HgCd$_{2}$Cl$_{6}$ (space group P$\bar{1}$, No. 2); HSE06 hybrid DFT; theoretical VBM–CBM gap 4.07 eV
Lu$_{2}$AsTe (space group R$\bar{3}$m, No. 166); DFT (PBE); magnetic moment 0.00 Bohr magnetons per atom
ScHfSb (space group Cmcm, No. 63); r2SCAN+rVV10, with faces that a learned potential relaxed and DFT didn't; energy of formation of a 5 nm nanocrystal based on surface slabs optimised with an ML potential instead of DFT -0.548 eV atom⁻¹
Al2Ru2TbB (space group P4/mmm); r2SCAN meta-GGA; cell volume per atom 15.8 Å3/atom
Ni(pyz)2(ZrF$_{6}$) under +1% strain; r2SCAN-D4; binding energy E$_{bind}$ for Xe 32.7 kJ/mol
(HF)$_{2}$(HCl)(NH$_{2}$F)(HOCl) structure; PySCF (PBE-D3); per-molecule binding energy E$_{bind}$/N 37.7 kJ/mol; percentage of the interaction energy beyond two-body terms 40.2 %; largest increase in H–F bond length 17.5 pm
chalcopyrite CuAlTe$_{2}$; HSE06 hybrid DFT; theoretical smallest direct band-gap energy E$_{g}$,dir 2.27 eV [experimental value: band gap = 2.06 eV (approximate)]
LaReSi (space group P4/nmm), (001) surface; r2SCAN meta-GGA; E$_{vac}$ − E$_{F}$ 2.23 eV
hBN with C on B(0,0) N(-1,-2); r2SCAN Berry phase and orbital centroids; linear Stark shift dipole moment 12.0 D
BaB$_{4}$O$_{7}$ (space group Pmn2$_{1}$, No. 31); r2SCAN meta-GGA; magnetic moment 0.00 Bohr magnetons per atom
Zr$_{2}$ReCu (space group Fm$\bar{3}$m, No. 225); r2SCAN+rVV10; magnetic moment 0.00 Bohr magnetons per atom
CeP$_{2}$ (space group P2$_{1}$/c, No. 14); r2SCAN+rVV10 (remark: the magnetic order is undecided); magnetic moment 0.32 Bohr magnetons per atom
InRh5V6O24 (space group C2/m); DFT-LDA; ρ 5.16 g/cc
YGeCl$_{5}$ (space group C2/m, No. 12); HSE06 hybrid DFT; theoretical VBM–CBM gap 5.09 eV
CuTaS3 (space group Pnma); r2SCAN meta-GGA; ρ 5.68 g/cc; decomposition energy (negative if stable) -42 meV per atom; cohesive energy per atom 5.06 eV atom⁻¹
Cu3Au-type NbIr$_{3}$, (111) facet; r2SCAN meta-GGA; E$_{vac}$ − E$_{F}$ 5.26 eV
KAcSiSe4 (space group P21); r2SCAN+rVV10; cell volume per atom 29.6 Å3/atom
WPt (space group Pmma, No. 51), (001) facet; r2SCAN+rVV10; E$_{vac}$ − E$_{F}$ 5.29 eV
AlB2-type UB$_{2}$; DFT (PBE); heat of formation -0.59 eV atom⁻¹ [experimental value: formation enthalpy = -39.3 kcal/mol (298 K)]
PbLu3V4O16 (space group Amm2); HSE06 hybrid DFT; theoretical VBM–CBM gap 1.42 eV
Ba$_{2}$YAgSi$_{2}$ (space group P$\bar{4}$m2, No. 115); r2SCAN+rVV10; heat of formation -0.53 eV atom⁻¹
Tl-doped (10^18.6 cm⁻³) SnS alloyed with 50% SnSe and grown at 300 °C with an anion share of 1; VASP (PBEsol with hybrid band edges) (remark: an upper limit); log10 of the number of compensating elementary charges per cm³ 12
TiNiSi-type LaPdSn, (101) facet; r2SCAN+rVV10; surface energy per unit area 1.01 J/m^2
ZrAlSn (space group P4/nmm); r2SCAN meta-GGA; cell volume per atom 21.2 Å3/atom